Calculated properties

Crystal & Space group & System & Theory & Remark & Result \\
\hline
layered LiNbO2 & - & Na at the Nb position (Na(Nb)), 1 in 8 & AM05 & doubtful: the moment doesn't fit the electron count, so bands are partly filled on this k-mesh & net spin moment of the cell 0.750 μB; largest spin moment on one atom 0.184 μB \\
La4Ti3O12 & R-3 & Mo substituting for Ti (site 2 of 2), 1 in 6 & BLYP & - & net spin moment of the cell 2 μB \\
In3GaAl2P6 & Pm, monoclinic & neutral vacant P site (Vac(P)) (site 6 of 6), 24-atom cell & revTPSS & - & net spin moment of the cell 0.925 μB; largest spin moment on one atom 0.086 μB \\
LiCaCl3 & R3c, rhombohedral & neutral Li-on-Ca antisite defect (Li(Ca)), 40-atom cell & TASK & - & net spin moment of the cell 0.929 μB; largest spin moment on one atom 0.090 μB \\
BaPbI & - & neutral vacant I site (Vac(I)) in a sheet, 24-atom cell & PBEsol & doubtful: the moment doesn't fit the electron count, so bands are partly filled on this k-mesh & net spin moment of the cell 0.500 μB; largest spin moment on one atom 0.022 μB \\
CaInCl3 & Cmcm & Pb substituting for In, 1 in 6 & optPBE-vdW & - & net spin moment of the cell 1 μB; largest spin moment on one atom 0.273 μB \\
Cd2Zn2S3Se & Fmm2, orthorhombic & As at the S position (As(S)) (site 2 of 2), 1 in 12 & PBEsol & - & net spin moment of the cell 0.926 μB; largest spin moment on one atom 0.252 μB \\
cubic perovskite KTaO3 & - & Zn at the Ta position (Zn(Ta)), 1 in 8 & r²SCAN & - & net spin moment of the cell 3 μB; largest spin moment on one atom 0.301 μB \\
KNaNbOF5 & P4/nmm, tetragonal & neutral vacant Na site (Vac(Na)), 36-atom cell & optB88-vdW & - & net spin moment of the cell 1 μB; largest spin moment on one atom 0.241 μB \\
InAl3P4 & P-4m2 & Sn substituting for In, 1 in 4 & optB88-vdW & doubtful & net spin moment of the cell 0.479 μB; largest spin moment on one atom 0.069 μB \\
K2Li2PbO4 & C2/m, monoclinic & neutral vacant Li site (Vac(Li)), 27-atom cell & r²SCAN & - & net spin moment of the cell 1 μB; largest spin moment on one atom 0.724 μB \\
AgInSe2 & R-3m, rhombohedral & Mn at the Ag position (Mn(Ag)), 25% Mn & LDA & doubtful: the moment doesn't fit the electron count, so bands are partly filled on this k-mesh & net spin moment of the cell 4.902 μB; largest spin moment on one atom 4.097 μB \\
TiGeO4 & Pmc21, orthorhombic & N at the O position (N(O)) (next to 2 Ge and 1 Ti), 1 in 16 & PBEsol+SOC & - & net spin moment of the cell 1 μB; largest spin moment on one atom 0.531 μB; largest orbital moment on one atom, in size 0.000 μB \\
Tl2MoO4 & C2, monoclinic & Pb at the Tl position (Pb(Tl)) (6-fold site), 1 in 8 & r²SCAN+rVV10 & - & net spin moment of the cell 1 μB; largest spin moment on one atom 0.132 μB \\
Ni3Se4O10Cl2 & C2/m & neutral Se-on-Cl antisite, 38-atom cell & PBEsol & not the ground state & net spin moment of the cell 11 μB; largest spin moment on one atom 1.543 μB \\
WMoS3Se & P-6m2 & V substituting for W (site 2 of 2), 1 in 6 & MVS & doubtful & net spin moment of the cell 0.249 μB; largest spin moment on one atom 0.137 μB \\
MnSn4Te5 & I4, tetragonal & neutral vacant Te site (Vac(Te)) (next to 2 Mn and 4 Sn), 30-atom cell & r²SCAN & not the ground state; doubtful: the moment doesn't fit the electron count, so bands are partly filled on this k-mesh & net spin moment of the cell 13.67 μB; largest spin moment on one atom 4.373 μB \\
NaCr3O8 & C2/m, monoclinic & P at the O position (P(O)) (site 3 of 3), 1 in 24 & r²SCAN+rVV10 & - & net spin moment of the cell 10 μB; largest spin moment on one atom 2.401 μB \\
MgO & Fm-3m, cubic & As at the Mg position (As(Mg)), 1 in 27 & LDA & - & net spin moment of the cell 1 μB; largest spin moment on one atom 0.253 μB \\
Ca4NiO6 & R-3c, rhombohedral & Se at the O position (Se(O)), 1 in 24 & r²SCAN+rVV10 & - & net spin moment of the cell 4 μB; largest spin moment on one atom 1.458 μB \\
Li3TaO4 & C2/m, monoclinic & neutral vacant Ta site (Vac(Ta)), 48-atom cell & r²SCAN+D3(BJ)-ATM & - & net spin moment of the cell 5 μB; largest spin moment on one atom 0.992 μB \\
ceria (CeO2) & Fm-3m & K substituting for Ce, 1 in 8 & LDA & - & net spin moment of the cell 3 μB; largest spin moment on one atom 0.177 μB \\
InVO4-I & - & Ge at the vanadium position (Ge(V)) (site 1 of 2), 1 in 4 & LDA & - & net spin moment of the cell 1 μB; largest spin moment on one atom 0.310 μB \\
Ti3Pt2Zn & Pmma, orthorhombic & vanadium at the Ti position (next to 4 Pt, 4 Ti and 4 Zn), 1 in 12 & HSE06 & doubtful & net spin moment of the cell 9.857 μB \\